Calculated properties

Crystal  Symmetry  Method  Result
CuC2N3  Cmcm, No. 63  HSE06  ion-clamped dielectric constant 3.85; refraction index 1.96; optical anisotropy Δn 0.787; below-bandgap Fresnel reflectance 0.105; electronic polarizability 8.86 Å³ per formula unit
Ba6N3HCl2  P-3m1, No. 164  r2SCAN+rVV10  √⟨u_c²⟩ of Ba at 298 K 0.107 Å; u_rms of Ba perpendicular to c at 298 K 0.110 Å; √⟨u_c²⟩ of N at 298 K 0.154 Å; u_rms of N perpendicular to c at 298 K 0.133 Å; √⟨u_c²⟩ of H at 298 K 0.178 Å; u_rms of H perpendicular to c at 298 K 0.199 Å